Calculated properties

LDA predicts that Ta5Au in P2/m has a density of electronic states g(E) within roughly 0.4 eV on either side of the Fermi level of 0.936 states/eV per atom.
r²SCAN+D3(BJ) gives CaMgAsCl in R-3m (remark: without LO-TO splitting) an ω_max(Γ) of 302 cm⁻¹.
r2SCAN predicts that TaNbAsP in Pmm2 (-3% biaxial strain in the (001) plane) has a volume per atom of 16.2 Å³ per atom.
PBEsol gives C49-TiSi2 a density of electronic states g(E) within roughly 0.2 eV on either side of the Fermi level of 0.263 states/eV per atom, a polarization-averaged intraband plasma energy of 3.396 eV and a ρ_0λ averaged over transport directions of 21.25 10⁻¹⁶ Ω m². Measurements on TiSi2 (Fddd) find a plasma energy of 4.2 eV (optical).
LDA gives SrCa2Al in P4mm a density of electronic states g(E) within roughly 0.2 eV on either side of the Fermi level of 0.853 states/eV per atom and an avg. Fermi velocity v_F of 3.167 10⁵ m/s.
HSE06 gives Si7C in Pmm2 (-2.4% uniaxial strain along [100]) an E_strained − E_unstrained of 4.732 meV per atom and a uniaxial stress σ (positive in tension) of -3.739 GPa.
HISS predicts that W2IrRu in Cmmm has a density of electronic states g(E) within roughly 0.2 eV on either side of the Fermi level of 0.498 states/eV per atom.
LDA gives Sr2MgS3 in P-3m1 a CBM effective mass of 0.40 m_0.